According to optB88-vdW//rev-vdW-DF2, the reaction 1/2 [ScCl3]2(g) + 12 Al(CH3)2Cl(g) → Al3Sc(s) + 6 Al(CH3)Cl2(g) + 3 AlCl(g) + 18 CH3(g) (remark: this method missed its lab check, putting depositions too far uphill) has an electronic reaction energy of 37.80 eV, a reaction free energy with each gas at 1 bar (200 °C) of 27.21 eV, a reaction free energy with each gas at 1 bar (300 °C) of 25.36 eV and a reaction free energy with each gas at 1 bar (400 °C) of 23.52 eV.

At the r²SCAN ΔSCF level, a Ga atom (with a share of the trapped electrons; neighbours O at 1.87, 1.91 and 1.95 Å; nearest metal In at 2.63 Å; 1.64 Å from the defect) at an O vacancy with one H 4.0 Å away (charge -1; as H on metal; the missing O was bonded to 2 In and 2 Zn; the metals nearest to the vacant site are Ga at 1.6 Å, In at 1.6 Å, Zn at 2.1 Å, Ga at 3.2 Å and Zn at 3.4 Å) in amorphous In-Ga-Zn oxide (In:Ga:Zn = 3:1:1) (remark: not checked against measurements; a learned potential made the glass; it may ionize in a larger cell; metals trap two of the electrons, and in HSE06 such forms are almost never as stable as charge +1; without the cell's charged background, about 0.2 eV higher per unit of positive charge) shows a core-level Ga 2p binding-energy shift (relative to its element's mean in the defect-free film) of -0.38 eV.

At the one-shot HSE06 on r²SCAN+rVV10 orbitals and geometries level, a free-standing (011) film of 8 cation layers cut from monoclinic (P21/c) Hf0.5Zr0.5O2 (Hf and Zr in alternate planes, with 1 HCl taken up on each face per 38 Å² cell) (remark: not checked against measurements; sensitive to the arrangement of H; the k-mesh can miss a band edge) shows an ionisation energy (face with the higher vacuum level) of 8.78 eV, an ionisation energy (face with the lower vacuum level) of 8.69 eV, an electron affinity (face with the higher vacuum level) of 3.20 eV, an electron affinity (face with the lower vacuum level) of 3.11 eV and a calculated band gap (counting any surface states) of 5.58 eV.

According to DFT-r2SCAN, migration of the Zn_Sc–v_Sc pair in cubic Sc2O3 (#206) (path: the lowest for long-range travel, charge -4) (remark: the pair may not be bound; not checked against measurements) has a migration barrier of 2.33 eV.

At the DFT-r2SCAN level, F on C's site next to Ti on Si's site in 4H-SiC (P63mc) (4H polytype, charge +3, on the C site with 4 Si at 1.88 to 1.90 Å and the Si site with 4 C at 1.88 to 1.89 Å, atom: Ti with 3 C at 1.96 to 2.00 Å and 1 F at 2.02 Å, part of the defect) shows a Bader charge of Ti (ground state) of 1.79 e.

At the r²SCAN with HSE06 band edges level, a W_Zn center in inverse spinel SnZn2O4 (#91) (substitutional site 4a, coordination number 6 with O ligands, mean bond length at the site 2.13 Å) (remark: a lower state may be missing; spin-orbit coupling matters here, and is left out; less sure for a partly filled d or f shell; an unsure finite-size correction; the host's gap may be too narrow) shows a transition level above valence band (+4/+3) of 1.32 eV, a transition level below conduction band (+4/+3) of 1.95 eV, a transition level above valence band (+3/+2) of 2.23 eV and a transition level below conduction band (+3/+2) of 1.04 eV.

At the RPBE//rev-vdW-DF2 level, the reaction (EtCp)* + O* → cyclo[C(CH2CH2)CHCHCHCH]* + OH* on Ir(100) shows an activation barrier from the separately adsorbed reactants of 1.31 eV.

According to DD-PBE0 on HSE06 geometries, the Hf_Al-Hf_Al associate in 2H-AlN (charge -1, spin 1/2, about Cs symmetry, nucleus: Al with 4 N at 1.86 to 1.90 Å, 3.14 Å from the atom with the most spin, mean of 2 alike) (remark: the isotropic part lacks core polarization) has an isotropic ²⁷Al hyperfine coupling a of 10.8 MHz and an axial ²⁷Al hyperfine coupling b (A∥ = a + 2b) of 0.17 MHz.

At the r²SCAN+rVV10 with PBEsol's Born charges and ε∞ level, perovskite BaTiO3 with 1 Zn and 2 Ta both substituting for Ti per 8 formula units (most stable arrangement identified, unstressed, Cm (No. 8), pseudo-cubic frame a ≤ b ≤ c, mechanically clamped monodomain at 0 K) (remark: this method missed its lab check; the cell is polar, so this may be a frozen ferroelectric's response) shows a lowest principal static permittivity of 47.5, a middle principal static permittivity of 66.1 and a highest principal static permittivity of 73.6.

According to rev-vdW-DF2, Ti(0001) with adsorbed SiH3(NiPr2) and no other surface species or termination layer (coverage 0.84 per nm², reacted: split into SiC6H14N (on Ti) and 3 × H (on Ti), 3 Si-H bonds opened) (remark: the same calculation in r2SCAN+rVV10 missed its lab check; the program warned about an electronic state; other products may be lower) has a reactive adsorption energy from the gas (negative if exothermic) of -4.96 eV.

According to ωB97M-V//ωB97X-D3(BJ), the prereaction complex for the insertion Ta(CH3)3Cl2(g) + SiF2(g) → Ta(SiF2CH3)(CH3)2Cl2(g) (in the singlet electronic state) (remark: not checked against measurements) has an enthalpy at 298 K relative to the separated reactants of -17.4 kJ/mol.

According to r²SCAN+rVV10, the band of the bend of CH bonded to two C (the 2nd highest in wavenumber of 3 such; one mode per cell) at the reacting site after the step aniline → NHPh* + H* (aniline dissociates at a bond to H) on bare Co(0001) (0.8 nm² cell) (remark: such values missed their lab check in r2SCAN+rVV10; the product may have lower forms) has a harmonic wavenumber of 885 cm-1.

According to PBEsol on r²SCAN geometries, Sn dissolved in ZrC (#225) (rich limits from the elemental reference phases or the onset of spontaneous vacancy formation, neglecting secondary compound phases) (remark: the same calculation in r2SCAN missed its lab check) has an equilibrium activation energy of diffusion by C vacancies, from its most stable site (Zr-rich) of 2.88 eV and an equilibrium activation energy of diffusion by C vacancies, from its most stable site (C-rich) of 5.38 eV.

At the rev-vdW-DF2 with HSE06 band edges level, a C_Cd center in ordered Mg0.75Cd0.25Te (#215) (ordered alloy, elemental reference states for all atomic chemical potentials) (remark: not checked against measurements) shows a formation energy with Fermi level in mid gap of 5.49 eV and a most stable charge with Fermi level in mid gap of 0.00 e.

According to optB88-vdW on rev-vdW-DF2 geometries, an ordered monolayer of the amine C10H6F17N (R-NH2 → RNH2*, R = 1H,1H,2H,2H-perfluorodecyl) on clean wurtzite ZnO(10-10) slab (1-molecule cell, 2.98 molecules/nm²) (remark: this kind of calculation missed its lab check; such changes were mostly too negative) has a change in work function on coating (the step in the vacuum level, with no band bending) of -0.81 eV.

According to r²SCAN ΔSCF, S on O's site next to Sc on Hf's site in monoclinic HfO2 (P21/c) (charge -1, on the O site with 3 Hf at 2.04 to 2.14 Å, atom: Hf with 6 O at 2.10 to 2.20 Å and 1 S at 2.37 Å, 2.4 Å from the defect) (remark: such values missed their lab check, which had only other elements; the frozen core may make Hf's shifts 10 to 20% too large) has a core-level Hf 4f binding-energy shift (relative to the perfect crystal) of -0.45 eV, an initial-state part of the Hf 4f shift (relative to the perfect crystal) of -0.27 eV and a final-state (screening) part of the Hf 4f shift (relative to the perfect crystal) of -0.18 eV.